## C49 TiSi2 (Cmcm), neutral Si vacancy
r²SCAN with the RPA's correction results
RPA-corrected vacancy formation energy of the most electronegative element: 0.74 eV

## Mo3N2 (R-3m), neutral N vacancy
r²SCAN with the RPA's correction results
RPA-corrected vacancy formation energy of the most electronegative element: 2.26 eV

## Hf4N5 (I4/m, No. 87), neutral V_N defect
r²SCAN with the RPA's correction results
RPA-corrected vacancy formation energy of the most electronegative element: 3.63 eV

## HfBa2O4 (I4/mmm, No. 139), neutral V_O defect
r²SCAN with the RPA's correction results
RPA-corrected vacancy formation energy of the most electronegative element: 6.92 eV

## zircon-type YAsO4 (I41/amd), neutral O vacancy
r²SCAN with the RPA's correction results
RPA-corrected vacancy formation energy of the most electronegative element: 3.32 eV

## FeB-type titanium monosilicide, neutral V_Si defect
r²SCAN with the RPA's correction results
RPA-corrected vacancy formation energy of the most electronegative element: 2.59 eV